Compound & Symmetry & Case & Functional & Remark & Result \\
\hline
Ag4CuAl5 & P-6m2 & -1.5% uniaxial strain along [0001] & PBEsol & doubtful & total energy per atom referenced to zero strain 2.124 meV/atom \\
orthorhombic CaTiO3 & Pnma, #62 & under biaxial strain of +1% in the (001) plane & SevenNet-l3i5 (machine-learned potential) & - & total energy per atom referenced to zero strain 2.134 meV/atom; mean biaxial stress (tension positive) 2.963 GPa \\